Computed values

DFT (PBEsol) run on rhombohedral BaPbH6 in R-3m finished: V/N = 13.2 Å³/atom
PBE+U run on tetragonal Sr2IrCrO6 in P4/mmm finished: V/N = 12.4 Å³/atom